{"compound": "amorphous InGaZnO4", "system": "O atom (neighbours Zn at 1.96 Å (which has 4 O), Ga at 2.03 Å (5 O), In at 2.13 Å (5 O), In at 2.29 Å (6 O); 2.71 Å from the defect) at an O vacancy (charge +2; the missing O was bonded to 1 In, 1 Ga and 2 Zn; nearest metals Zn at 2.2 Å, Zn at 2.4 Å, In at 2.4 Å, Ga at 3.0 Å and In at 3.6 Å)", "method": "r²SCAN", "remark": "not checked against measurements; a learned potential made the glass; includes a lasting rearrangement of the glass; without the cell's charged background, about 0.2 eV higher per unit of positive charge; with the core hole its sign may differ", "O 1s binding energy shift without final-state effects, relative to the O average in the defect-free film [eV]": 0.23, "initial-state chemical shift of the O 1s XPS binding energy from the same atom's defect-free value [eV]": 0.64}